Calculated properties

CaSiN2 (space group I-42d), (110) surface, 7.4 Å film; HSEsol (remark: doubtful: it includes the strain energy of another functional's geometry); surface energy per unit area: 1.66 J/m^2
(010) LaSeO3F surface (space group P21/m), 7.4 Å film; vdW-DF3-opt2 (remark: doubtful: it includes the strain energy of another functional's geometry); surface energy per unit area: 0.43 J/m^2
(100) CdHgZnS3 surface (space group P21), 12.0 Å film; DFT (LDA) (remark: doubtful: it includes the strain energy of another functional's geometry); surface energy per unit area: 0.43 J/m^2
(11-20) Ag4Al3 surface (space group R3m), 5.8 Å film; hybrid DFT (HSE06) (remark: doubtful: it includes the strain energy of another functional's geometry); surface energy per unit area: 0.90 J/m^2
(001) HfNb2Sb surface (space group Cmcm), 3.6 Å film; DFT-PBEsol; surface energy per unit area: 2.04 J/m^2
Ir5InGa4 (space group P4/mmm), (110) surface, 6.3 Å film; hybrid DFT (HSE06) (remark: doubtful: it includes the strain energy of another functional's geometry); surface energy per unit area: 1.71 J/m^2
(100) BeZn4Se3Te2 surface (space group Imm2), 8.1 Å film; MS-PBEl (remark: doubtful: it includes the strain energy of another functional's geometry); surface energy per unit area: 0.23 J/m^2
(010) monocalcium aluminate surface (space group P21/m), 9.4 Å film; rigid-ion Morse (force field); surface energy per unit area: 1.60 J/m^2
(010) InGa4AlSb6 surface (space group Cm), 6.5 Å film; DFT-PBEsol; surface energy per unit area: 0.48 J/m^2
(001) lanthanum tantalate surface (space group I41/a), 11.5 Å film; PET-OMAD-S (machine-learned potential); surface energy per unit area: 0.40 J/m^2
(11-20) KBiTe2 surface (space group R-3m), 9.0 Å film; MACE-MPA-0 (machine-learned potential); surface energy per unit area: 0.28 J/m^2
(0001) GaAlP2 surface (space group R-3m), 12.9 Å film; SG4; surface energy per unit area: 1.56 J/m^2